1. zinc-blende GeSi [F-43m], W on Si's site, ordered model, neutral, 2 unpaired electrons: r2SCAN + T-matrix (remark: not checked against measurements; leaves out scattering by the defect's spin or reorientation; the real, disordered material conducts heat much less well) lowest resonance frequency of phonon scattering from scattering phase shifts, sharp and broad resonances alike 2.0 THz
2. α-beryllia, indium-for-beryllium substitution, q = +1: r2SCAN + T-matrix (remark: not checked against measurements; the defect's scattering is probably a little low; a charged defect's resonance can depend on the cell's size) lowest resonance frequency of phonon scattering from scattering phase shifts, sharp and broad resonances alike 3.5 THz
3. wurtzite aluminum nitride, interstitial nickel, uncharged: PBEsol (partly with r2SCAN force constants) + T-matrix (remark: not checked against measurements) lowest resonance frequency of phonon scattering from scattering phase shifts, sharp and broad resonances alike 4.6 THz
4. indium gallium zinc oxide [R3m], titanium-for-zinc substitution, ordered model, q = +2: r2SCAN + T-matrix (remark: not checked against measurements; the defect's scattering is probably a little low; a charged defect's resonance can depend on the cell's size; the real, disordered material conducts heat much less well) lowest resonance frequency of phonon scattering from scattering phase shifts, sharp and broad resonances alike 2.5 THz
5. monoclinic HfO2 [P21/c], Ti on Hf's site, neutral: r2SCAN + T-matrix (remark: not checked against measurements; the host's anharmonic force constants fit less well than usual) lowest resonance frequency of phonon scattering from scattering phase shifts, sharp and broad resonances alike 8.2 THz
6. zinc-blende gallium(III) arsenide, interstitial nickel, uncharged: r2SCAN + T-matrix (remark: not checked against measurements) lowest resonance frequency of phonon scattering from scattering phase shifts, sharp and broad resonances alike 1.7 THz
7. MgO [Fm-3m], interstitial Li, charge +1: PBEsol (partly with r2SCAN force constants) + T-matrix (remark: not checked against measurements; the defect's scattering is probably a little low; a charged defect's resonance can depend on the cell's size) lowest resonance frequency of phonon scattering from scattering phase shifts, sharp and broad resonances alike 7.0 THz
8. carbon [Fd-3m], platinum at a substitutional site, defect charge +1, spin magnetic moment 1 μB: HSE06 (partly with r2SCAN force constants) + T-matrix (remark: not checked against measurements; leaves out scattering by the defect's spin or reorientation; rough, as its electronic state depends on the k-points; the force constants are rough) lowest resonance frequency of phonon scattering from scattering phase shifts, sharp and broad resonances alike 3.7 THz
9. 4H-silicon carbide, germanium-for-carbon substitution, 4H, C(h) site, charge state +2, 2 unpaired electrons: r2SCAN + T-matrix (remark: not checked against measurements; the defect's scattering is probably a little low; a charged defect's resonance can depend on the cell's size; leaves out scattering by the defect's spin or reorientation; rough, as its electronic state depends on the k-points; the force constants are rough; sensitive to a small gap between the defect's levels) lowest resonance frequency of phonon scattering from scattering phase shifts, sharp and broad resonances alike 4.5 THz
10. corundum-type gallium(III) oxide, phosphorus-for-oxygen substitution, q = -1: HSE06 (partly with r2SCAN force constants) + T-matrix (remark: not checked against measurements; the defect's scattering is probably a little low; a charged defect's resonance can depend on the cell's size) lowest resonance frequency of phonon scattering from scattering phase shifts, sharp and broad resonances alike 2.3 THz
11. boron nitride [F-43m], lanthanum-for-boron substitution, uncharged: HSE06 (partly with r2SCAN force constants) + T-matrix (remark: not checked against measurements; from a small supercell, whose images affect the defect strongly) lowest resonance frequency of phonon scattering from scattering phase shifts, sharp and broad resonances alike 4.5 THz
12. corundum (aluminum oxide), carbon-for-oxygen substitution, uncharged, 2 unpaired e⁻: PBEsol (partly with r2SCAN force constants) + T-matrix (remark: not checked against measurements; leaves out scattering by the defect's spin or reorientation) lowest resonance frequency of phonon scattering from scattering phase shifts, sharp and broad resonances alike 8.4 THz
13. beta-silicon nitride [P6_3/m], interstitial zinc, q = +2: PBEsol (partly with r2SCAN force constants) + T-matrix (remark: not checked against measurements; the defect's scattering is probably a little low; a charged defect's resonance can depend on the cell's size; this method makes the pure crystal's conductivity far too high; rough, as an atom is too loosely held to be harmonic) lowest resonance frequency of phonon scattering from scattering phase shifts, sharp and broad resonances alike 1.3 THz
14. wurtzite gallium(III) nitride, yttrium-for-gallium substitution, uncharged: HSE06 (partly with r2SCAN force constants) + T-matrix (remark: not checked against measurements; from a small supercell, whose images affect the defect strongly) lowest resonance frequency of phonon scattering from scattering phase shifts, sharp and broad resonances alike 3.3 THz
15. wurtzite ZnO [P63mc], Pd on Zn's site, charge +1, 3 unpaired electrons: PBEsol (partly with r2SCAN force constants) + T-matrix (remark: not checked against measurements; the defect's scattering is probably a little low; a charged defect's resonance can depend on the cell's size; leaves out scattering by the defect's spin or reorientation) lowest resonance frequency of phonon scattering from scattering phase shifts, sharp and broad resonances alike 1.9 THz
16. silicon-I, chromium at a substitutional site, uncharged, 2 unpaired e⁻: PBEsol (partly with r2SCAN force constants) + T-matrix (remark: not checked against measurements; leaves out scattering by the defect's spin or reorientation; from a small supercell, whose images affect the defect strongly) lowest resonance frequency of phonon scattering from scattering phase shifts, sharp and broad resonances alike 2.6 THz